[hybrid DFT (HSE06)] Cu2InAlTe4 (#82), interstitial H: charge-state transition level (+/-) referenced to the VBM = 0.53 eV, charge-state transition level (+/-) under the CBM = 1.02 eV
[DD-RSH-CAM] perovskite SrHfS3 (Pnma), interstitial H: charge-state transition level (+/-) referenced to the VBM = 2.36 eV, charge-state transition level (+/-) under the CBM = 0.22 eV
[DFT (r2SCAN)] BaMg4Ge3 (102) surface (#123), top layer Mg, then Ge: perpendicular relaxation of the outermost magnesium atoms away from the slab's central plane = -0.33 Å
[DFT (r2SCAN)] TaVO5 (#14), neutral missing Ta atom, site 4e at 0.06 0.25 0.36, Ta-rich: formation energy of the unrelaxed defect = 21.08 eV, ΔM_net = 1 Bohr magnetons
[r²SCAN with HSE06 band edges] Sr4Hf3SnO12 (#2), Al-on-Sn substitution, in the growth that favours it most (remark: further charges may be stable): E_form at the VBM (q = 0) = 1.61 eV, E_form at the VBM (q = -1) = 2.69 eV
[DFT (r2SCAN)] Na2Mg2NiH6 (110) surface (#62), top layer NaH, then NaMg2H2: E_surf = 0.61 J m⁻²
[r²SCAN+rVV10] Ag2ZrTe3 (40-1) surface (#12), top layer Te, then half a layer of Ag and Te: E_surf = 0.36 J m⁻²
[r²SCAN+rVV10] YFeB (#129): net magnetic moment of the monolayer = 2.1 μB per formula unit, overall nucleus-to-nucleus thickness of the 2D sheet = 4.89 Å, layer strain upon isolation from the bulk = -0.9 %, d_interlayer (bulk) = 8.01 Å, shortest distance between atoms in adjacent layers = 3.92 Å
[r²SCAN+U] RbMnP2O7 (001) surface (#14), top layer half a layer of O, then O, Rb, P, PO, O, Mn2O6, O, PO, P, Rb, O and 2 O: Mn magnetic moment (topmost sites, within atomic spheres) = 3.33 Bohr magnetons
[hybrid DFT (HSE06)] monoclinic HfO2 (P21/c), Al on Hf's site next to interstitial F (remark: Al_Hf–F_i can rearrange into a lower defect): metastable charge-state transition level (-/2-) referenced to the VBM = 1.81 eV, metastable charge-state transition level (-/2-) under the CBM = 3.87 eV
[r²SCAN with HSE06 band edges] BaNdGaO4 (P212121), Ga vacancy (remark: further charges may be stable): emission bandwidth at 300 K for electron capture by a center of charge -2 = 0.63 eV
[DFT (r2SCAN)] NaAu2 (110) surface (#227), top layer half a layer of Au, then NaAu: E_surf = 0.84 J m⁻²
[DFT (r2SCAN)] Cr2GeS4 (110) surface (#227), top layer half a layer of S, then Cr and, on the other side, top layer half a layer of S, then CrGeS2: average surface energy of the two slab faces = 0.61 J m⁻², mean direction-averaged surface stress (tensile positive) = 1.0 N/m
[r²SCAN+rVV10] KNbPdTe3 (001) surface (#11), top layer Te, then Te and Nb: E_surf = 0.39 J m⁻²
[r²SCAN with HSE06 band edges] Zn3P2S8 (#118), O-on-S substitution, site 8i at 0.03 0.24 0.37, in the growth that favours it most (remark: further charges may be stable): formation energy with the Fermi level at midgap = 0.39 eV
[r²SCAN+rVV10 with HSE06 band edges] BaMg5Bi4 (P-3m1), Bi vacancy, site 2d at 1/3 2/3 0.4, in the growth that favours it most: E_form at the VBM (q = -3) = 4.62 eV
[r²SCAN with HSE06 band edges] corundum (aluminium oxide), H-on-O substitution, in the growth that favours it most (remark: further charges may be stable): E_form at the VBM (q = +1) = -3.24 eV, E_form at the VBM (q = 0) = 3.80 eV, E_form at the VBM (q = -1) = 10.97 eV
[DFT (r2SCAN)] LaNb3O9 (110) surface (#12), top layer 2 O (out of NbO2), then O, Nb (out of NbO2), LaO, NbO2, O, NbO2, LaO, NbO2, O, NbO2 and O, from the bulk band edges: conduction band minimum below the vacuum level = 4.63 eV
[DFT (r2SCAN)] Bi2O2.625S0.375 (#14), disordered solid solution (remark: The cell didn't keep the structure that is given, since its atoms moved up to 1.0 Å from their sites, so its values are those of a distorted form): ΔE_mix = 41.2 meV/atom, interaction parameter Ω = 0.628 eV per shared site, mass density = 8.58 g cm⁻³, (V − V_Vegard)/V_Vegard = 2.4 %
[hybrid DFT (HSE06)] gallium monosulfide (#166), Cl-on-S substitution: charge-state transition level (+/-) referenced to the VBM = 1.74 eV, charge-state transition level (+/-) under the CBM = 0.68 eV
[r²SCAN+rVV10 with HSE06 band edges] ordered InAs0.75P0.25 (#25), Mg-on-In substitution, site 1b at 0 0.5 0.02, in the growth that favours it most: formation energy with the Fermi level at midgap = 0.63 eV
[DFT (r2SCAN)] Ta0.233Ni0.767B (#63), disordered solid solution (remark: The cell didn't keep the structure that is given, since its atoms moved up to 1.1 Å from their sites, so its values are those of a distorted form): average Ta–B bond length = 2.33 Å, average Ni–B bond length = 2.23 Å
[r²SCAN on a learned potential's paths] LaRh2Zn2B (#123), v_B migration, path: the easiest: diffusion energy barrier = 2.19 eV
[r²SCAN+rVV10 with HSE06 band edges] 1T-zirconium disulphide, Ni-on-Zr substitution (remark: further charges may be stable): 0–0 transition energy for hole capture starting from charge state -2 = 0.89 eV, reorganization energy for hole capture by the q = -2 defect = 0.62 eV, mean energy of the phonons coupled to hole capture by a centre of charge -2 = 24 meV, lower bound to the Huang-Rhys S factor for hole capture at a centre in charge state -2 = 25.7, classical barrier ΔEb for non-radiative hole capture in the -2 charge state = 0.03 eV